DFT results

gas-phase reaction AlCl2(OSiMe3) → AlCl2 + OSiMe3
functional: a collision-limit estimate on r²SCAN-D4//PBE0-D3(BJ)
remark: not checked against measurements
log10 of an upper bound on the high-pressure rate constant in s⁻¹ at 200 °C: -38.7
log10 of an upper bound on the high-pressure rate constant in s⁻¹ at 300 °C: -28.6
log10 of an upper bound on the high-pressure rate constant in s⁻¹ at 400 °C: -21.4